DFT results

## monoclinic InGa3P2Sb2 (Cm)
LAK results
remark: doubtful: it includes the strain energy of another functional's geometry
mixing enthalpy with respect to R3m In2PSb and R3m Ga2PSb: -7.398 meV per atom